Calculated properties

We ran r²SCAN molecular dynamics on the recoil ejection of Mo from the surface of clean Mo(100) (kick 25° from the outward normal at a random open azimuth to the Mo atom, which has 9 Mo-Mo bonds to the surface and is outermost, 0.79 nm² cell at 0 K, one trajectory after a recoil of 8.699 eV) and found that its magnetic moment within the Mo's atomic spheres (at 14.05 fs) is 0.00 μB, its magnetic moment within the Mo's atomic spheres (at 30.96 fs) is 3.30 μB, its magnetic moment within the Mo's atomic spheres (at 46.84 fs) is 3.76 μB, its magnetic moment within the Mo's atomic spheres (at 67.02 fs) is 4.07 μB, its magnetic moment within the Mo's atomic spheres (at 88.89 fs) is 4.25 μB and its magnetic moment within the Mo's atomic spheres (at 115.78 fs) is 4.36 μB.